Calculated properties

TlSbO3 in R-3
functional: HSE06 with spin-orbit coupling where it matters, over all directions
mean electron effective mass: 0.90 electron masses

monoclinic strontium chromate
functional: HSE06 with spin-orbit coupling where it matters, over all directions
mean electron effective mass: 8.57 electron masses

PbBi12O20 in I23
functional: HSE06 with spin-orbit coupling where it matters, over all directions
mean electron effective mass: 2.58 electron masses

Sn2Ge2O7 in P-1
functional: HSE06 with spin-orbit coupling where it matters, over all directions
mean electron effective mass: 1.33 electron masses

wurtzite lithium chloride
functional: r2SCAN+rVV10
mean electron effective mass: 0.53 electron masses

La2CoGaO6 in R-3
functional: r2SCAN+rVV10, without spin-orbit coupling, over all directions
mean electron effective mass: 1.14 electron masses

β-TaON in P21/c
functional: HSE06 with spin-orbit coupling where it matters, over all directions
mean electron effective mass: 0.96 electron masses

Mg2SnGeP4 in I-4, carriers: electrons
functional: HSE06 with spin-orbit coupling where it matters
mean electron effective mass: 0.43 electron masses

Ba2ZnO3 in C2/c
functional: r2SCAN, without spin-orbit coupling, over all directions
mean electron effective mass: 0.39 electron masses

LiLuS2 in R-3m
functional: r2SCAN+rVV10
mean electron effective mass: 0.44 electron masses

Ca2V2O7 in P-1
functional: HSE06 with spin-orbit coupling where it matters, over all directions
remark: or more
mean electron effective mass: 50.00 electron masses

MgMoN2 in P63/mmc
functional: r2SCAN, without spin-orbit coupling, over all directions
mean electron effective mass: 0.64 electron masses

Cd4ZnTe5 in R3m
functional: r2SCAN+rVV10, without spin-orbit coupling, over all directions
mean electron effective mass: 0.11 electron masses

M'-fergusonite holmium tantalate
functional: HSE06 with spin-orbit coupling where it matters, over all directions
remark: without spin-orbit coupling
mean electron effective mass: 1.81 electron masses

perovskite holmium chromite
functional: r2SCAN+rVV10
mean electron effective mass: 1.30 electron masses

Rb2W(O2)4 in P21/c
functional: r2SCAN+rVV10
mean electron effective mass: 16.17 electron masses

AgGaSeS in Cc
functional: r2SCAN+rVV10
mean electron effective mass: 0.15 electron masses

Sr3Ga2O6 in P21/c, carriers: electrons
functional: HSE06 with spin-orbit coupling where it matters, over all directions
mean electron effective mass: 0.44 electron masses

SnGeS2 in Pmc21
functional: r2SCAN, without spin-orbit coupling, over all directions
mean electron effective mass: 0.35 electron masses

K3SbSe4 in R3c
functional: r2SCAN, without spin-orbit coupling, over all directions
mean electron effective mass: 0.86 electron masses

CsSmCdSe3 in Cmcm
functional: r2SCAN+rVV10, without spin-orbit coupling, over all directions
mean electron effective mass: 0.55 electron masses

NaCu2NbS4 in Ama2
functional: r2SCAN, without spin-orbit coupling, over all directions
mean electron effective mass: 1.91 electron masses

Sr2(O2)F2 in C2/m
functional: HSE06 with spin-orbit coupling where it matters, over all directions
mean electron effective mass: 0.99 electron masses

silver bismuth tetraiodide in Imma
functional: r2SCAN, over all directions
mean electron effective mass: 0.41 electron masses

BiScO4 in P2/c
functional: r2SCAN+rVV10
mean electron effective mass: 0.44 electron masses

diaspore (aluminum oxyhydroxide) in Pnma
functional: r2SCAN+rVV10
mean electron effective mass: 0.41 electron masses

AgZn2BO4 in I-42m
functional: HSE06 with spin-orbit coupling where it matters, over all directions
mean electron effective mass: 0.34 electron masses

Zn2Si2AsP3 in C2
functional: r2SCAN+rVV10, without spin-orbit coupling, over all directions
mean electron effective mass: 0.37 electron masses

tetragonal strontium tungstate
functional: HSE06 with spin-orbit coupling where it matters, over all directions
mean electron effective mass: 3.26 electron masses

monoclinic Ga2S3 in Cc
functional: r2SCAN, without spin-orbit coupling, over all directions
mean electron effective mass: 0.30 electron masses

RbCuZrTe3 in P21/m
functional: r2SCAN+rVV10
mean electron effective mass: 0.61 electron masses

alpha-magnesium orthogermanate
functional: HSE06 with spin-orbit coupling where it matters, over all directions
mean electron effective mass: 0.40 electron masses